{"compound": "Al6PAs5", "space_group": "R3", "method": "PET-MAD-S 1.6 (machine-learned potential)", "energy of formation [eV/atom]": -0.62}
{"compound": "MgZrO3 (magnesium zirconate)", "space_group": "R-3", "method": "PBEsol", "energy of formation [eV/atom]": -3.18}